First-principles data

When Lu₂ZrO₅ (space group P2₁/c) is calculated with r2SCAN, the calculated energy gap is 4.30 eV.